DFT results

Compound; Space group; Method; Result
Ag7AuCu2Mn; Cm; MACE-MPA-0 (machine-learned potential); "transverse speed of sound in a polycrystal 1.642 km/s; elastic Debye temperature 215.3 K"
Co2Nb; P6_3/mmc; GGA-PBEsol; "density of states within about 0.4 eV of the Fermi level 1.459 states/eV per atom; spin polarisation near the Fermi level -6.23 %; largest spin moment on one atom 0.579 μB"